Q: What does PBEsol give for Nb5Cr4Al [P4/mmm]?
A: The bulk elastic modulus is 199 GPa.

Task: estimate the PBEsol result for Hf₃TaSiC [Aem2].
Answer: bulk elastic modulus 182 GPa

Task: estimate the PBEsol result for FrAgSnCl₂F₄ [C2].
Answer: bulk elastic modulus 15 GPa

Q: What does HSE06 give for CsRb₂Ag₃As₂ [R3̄m]?
A: The bulk elastic modulus is 21 GPa.

Task: estimate the HSE06 result for ordered Na₀.₂₅Li₀.₇₅HSe [P2].
Answer: bulk elastic modulus 16 GPa

Q: What does MACE-MPA-0 (machine-learned potential) give for RuNi2Cu [P4/mmm]?
A: The bulk elastic modulus is 188 GPa.

Task: estimate the PET-OMAD-S (machine-learned potential) result for Ba₂CaB₂Se₂S₄ [P1̄].
Answer: bulk elastic modulus 38 GPa

Q: What does PBEsol give for Y₂C₃N₆ [C2/m]?
A: The bulk elastic modulus is 109 GPa.